DFT results

According to r2SCAN+U+rVV10, HfVBr6 (P-31m) has a mean force-constant self-term for Hf of 201 N/m, a mean force-constant self-term for V of 135 N/m and a mean force-constant self-term for Br of 83 N/m. At the r2SCAN+U level, MnPO4F (P-1) shows a mean force-constant self-term for Mn of 488 N/m, a mean force-constant self-term for P of 912 N/m, a mean force-constant self-term for O of 352 N/m and a mean force-constant self-term for F of 153 N/m. At the r2SCAN with spin–orbit coupling level, electron carriers in Pd3P2Se6S2 (P-3m1) shows a (PF/τ)_max (300 K, abs(S) ≥ 100 μV/K) of 9.3 ×10¹⁰ W/(m K² s). According to HSE06 with spin–orbit coupling, holes in the valence band of Au2SbS2 (C2/m) has an absolute Seebeck coefficient S(T = 900 K) at doping level N = 1e+18 cm⁻³ of 658 μV K⁻¹, an absolute Seebeck coefficient S(T = 900 K) at doping level N = 1e+19 cm⁻³ of 548 μV K⁻¹, an absolute Seebeck coefficient S(T = 900 K) at doping level N = 1e+20 cm⁻³ of 354 μV K⁻¹ and an absolute Seebeck coefficient S(T = 900 K) at doping level N = 1e+21 cm⁻³ of 171 μV K⁻¹. According to r2SCAN+rVV10, ordered Sc2Te2.5Se0.5 (C2/m) (temperature: 600 K) has a median speed of heat-carrying phonons along the lowest-κ direction of 1.3 km s⁻¹ and a median τph (heat carriers, lowest-κ direction) of 13 ps. At the r2SCAN+rVV10 level, CrP2S6 (R3) shows a maximum phonon frequency of 560 cm-1, a phonon band center of 264 cm-1, a Debye temperature ΘD based on the mean phonon frequency ⟨ω⟩ of 507 K, a widest phononic band gap of 57 cm-1, a zero-point vibrational energy (ZPVE) of 49.2 meV atom⁻¹ and a constant-volume specific heat (Cv, 298 K) of 0.625 J/g·K. At the r2SCAN+rVV10 level, Ba3AsN (C2/m) shows a ΔE_hull of 0.0 meV atom⁻¹, an atomisation energy per atom of 3.98 eV atom⁻¹ and a ρ of 5.52 g cm⁻³. According to r2SCAN with spin–orbit coupling, electrons in Ag(XeF2)2(PF6) (I4/mcm) has an absolute Seebeck coefficient S(T = 900 K) at doping level N = 1e+18 cm⁻³ of -746 μV K⁻¹, an absolute Seebeck coefficient S(T = 900 K) at doping level N = 1e+19 cm⁻³ of -548 μV K⁻¹, an absolute Seebeck coefficient S(T = 900 K) at doping level N = 1e+20 cm⁻³ of -352 μV K⁻¹ and an absolute Seebeck coefficient S(T = 900 K) at doping level N = 1e+21 cm⁻³ of -162 μV K⁻¹.